With r2SCAN, we obtain for an H atom (neighbours Ga at 1.61 Å (which has 4 O); nearest O at 2.71 and 2.81 Å) at an O vacancy holding one H (charge 0; as H on metal; the missing O was bonded to 1 In and 2 Ga; nearest metals Ga at 1.9 Å, In at 2.2 Å, Ga at 2.3 Å, Ga at 3.1 Å and Ga at 3.5 Å) in amorphous In-Ga-O with In:Ga = 1:5 (remark: not checked against measurements; a learned potential made the glass; this form is never the stable one in HSE06) an isotropic hyperfine constant A<sub>iso</sub> of ¹H of 3.0 MHz, a ¹H HFCC (smallest-magnitude principal component) of 2.1 MHz, a ¹H HFCC (intermediate-magnitude principal component) of 2.2 MHz and an A<sub>max</sub>(¹H) (hyperfine principal value of largest magnitude) of 4.6 MHz.

With LDA, we obtain for perovskite (SrTiO<sub>3</sub>)_8 containing 1 Sr-site Ca and 1 Ti-site Zr (single quasirandom supercell with P1 symmetry at zero stress, pseudocubic axes a, b, c from shortest to longest) (remark: not checked against measurements; the perovskite cell's tilts and polarity may come from its cation order; the cell is polar, so this may be a frozen ferroelectric's response; omits the quantum motion that keeps real SrTiO3 non-polar; includes local shifts around the defects) a point-charge polarization with formal ionic charges of 13.4 μC cm⁻².